First-principles data

Crystal; System; Functional; Remark; IR intensity per cell from the dynamic dipole normal to the surface [km/mol]
(101) surface of α-cristobalite SiO2 with 4.9 Q³ silanols/nm²; "band of the bend of CH bonded to two C and Hf (mixed with the C-C stretch of CH bonded to two C and Hf; the 3rd highest in wavenumber of 5 such; 8 modes per cell) at the reacting site after the step O-Hf(C5H5)2Cl* + H2O → O-Hf(C5H5)2(OH)* + HCl (earlier: HfCp2Cl2 binds at O-H and loses Cl as HCl), cell area 1.6 nm²"; r2SCAN+rVV10; "not checked against measurements; the product may have lower forms"; 91